Simulation summary

MACE-MPA-0 (machine-learned potential) run on LaYSc2Cu4O8 (space group C2/m) finished: transverse speed of sound in a polycrystal = 2.683 km/s, elastic Debye temperature = 363.5 K
PET-OMat-S (machine-learned potential) run on PdPtSn (space group P31m), V_{Sn}⁰ (next to 3 Pd and 6 Pt), vs. pure elements, 27 atoms/cell finished: formation energy = 2.20 eV
DFT-PBEsol run on Ca₆PdAu₅(0 1 0) slab (space group Cmmm), film thickness 22.6 Å finished: density of states within about 0.2 eV of the Fermi level = 0.648 states/eV per atom
HISS run on InGeS₃ (space group C2/m) finished: calculated smallest direct gap = 2.090 eV
AM05 run on rutile (TiO₂), Ir_{Ti}, substituted fraction x = 1/8 finished: net spin moment of the cell = 0.912 μB, largest spin moment on one atom = 0.515 μB
MACE-MPA-0 (machine-learned potential) run on Ca₃YNi₈ (space group Cm), V_{Ca}⁰ (next to 3 Ca, 12 Ni and 1 Y), vs. pure elements, 36 atoms/cell finished: formation energy = 0.87 eV
DFT-r2SCAN run on LaAuAs (space group P6₃/mmc), Si_{As}, substituted fraction x = 1/8 finished: substitution energy = 0.15 eV
vdW-DF run on Ti3Ga2N (space group P4132), neutral Ti vacancy, 24-atom cell finished: density of states within about 0.4 eV of the Fermi level = 0.671 states/eV per atom
DFT-r2SCAN run on tetragonal Na₃SbS₄ (space group P-42₁c), V_{Sb}⁰, vs. pure elements, 32 atoms/cell finished: formation energy = 6.24 eV
HISS run on IrCo₂NiGa₄(11-20) slab (space group R-3m), film thickness 8.2 Å (remark: doubtful) finished: work function = 4.71 eV
DFT-HSE06 run on TiCo₂Al₃(1 1 0) slab (space group P4/mmm), film thickness 7.9 Å (remark: doubtful: it includes the strain energy of another functional's geometry) finished: surface energy = 1.62 J/m²
r2SCAN+rVV10 run on CrHfCN (space group Cm) finished: calculated gap between filled and empty levels = 0.000 eV
DFT-r2SCAN run on Hf₈Co₄Cu₃Rh (space group I4/mmm) finished: spin polarisation near the Fermi level = 19.12 %, largest spin moment on one atom = 1.491 μB, energy of mixing from Hf2CoRh and Hf2CoCu in the P4/mmm structure = -25.14 meV/atom
DFT-PBEsol run on MgSeO3 (space group Pnma), (100) surface, 8.8 Å film finished: electron affinity = 3.44 eV
DFT-HSE06 run on BaMg₂Ag₄Zn(11-20) slab (space group R-3m), film thickness 11.5 Å finished: density of states within about 0.2 eV of the Fermi level = 0.435 states/eV per atom
DFT-HSE06 run on La₆SnBi (space group P4/mmm), Bi_{La}⁰ (next to 2 Bi, 8 La and 2 Sn), 32-atom supercell finished: density of states within about 0.4 eV of the Fermi level = 0.957 states/eV per atom
LAK run on A15 Nb₃Pt (space group Pm-3n), Ru_{Pt}, doped with 25% ruthenium finished: density of states within about 0.4 eV of the Fermi level = 0.869 states/eV per atom
DFT-PBEsol run on Ni₄Au₂Sn₇, (001) thin film, ~8 Å thick, indexed on the ordered crystal's axes, outermost Sn replaced by Si finished: density of states within about 0.2 eV of the Fermi level = 0.575 states/eV per atom
HSEsol+SOC run on W₅Mo₄, (100) thin film, about 9 Å thick, with cobalt in place of the outermost tungsten finished: density of states within about 0.2 eV of the Fermi level = 0.581 states/eV per atom
DFT (LDA) run on Fe3Co3Pt2Ni2 (space group Pm), Ir substituting for Pt (14-fold site), 1 in 6 finished: density of states within about 0.4 eV of the Fermi level = 1.082 states/eV per atom, spin polarisation near the Fermi level = -35.08 %, net spin moment of the cell = 45.19 μB, largest spin moment on one atom = 2.738 μB
DFT-r2SCAN run on BiAlF6 (space group R-3), Hf substituting for Bi, 1 in 4 finished: lattice constant a = 5.295 Å, lattice constant c = 14.46 Å, mean distance from the doped site to its 6 nearest neighbours = 2.004 Å, change in volume per atom = 5.693 %
DFT-r2SCAN run on Mg₄TiPt₅ (space group P4/mmm) finished: calculated band gap = 0.00 eV
HSEsol run on GaAl₄AsSb₄(1 0 0) slab (space group Imm2), film thickness 4.3 Å finished: calculated band gap = 2.06 eV
DFT-HSE06 run on MgZn₂N₂ (space group P-3m1) finished: calculated band gap = 1.47 eV